r²SCAN+rVV10 with HSE06 band edges predicts that the Sn(100)/CaTiO₃(100) interface has an electron barrier of 0.18 eV. r²SCAN+rVV10 predicts that an orthorhombic FeSe₂(001)/monoclinic SnNb₂O₆(100) stack has a work of separation of 0.81 J/m², a shortest distance across of 2.58 Å and an interface dipole of 0.85 eV. r²SCAN+rVV10 predicts that a W(111) (Pm3̄n)/trigonal SnS₂(0001) stack has a shortest distance across of 2.38 Å and an interface dipole of -1.32 eV. r²SCAN+rVV10 with HSE06 band edges predicts that orthorhombic SrRuO₃(100) on rhombohedral BiFeO₃(112̄0) (remark: this method failed a lab check: a barrier's change between two metals on one substrate) has an electron barrier of 1.41 eV and a hole barrier of 1.97 eV.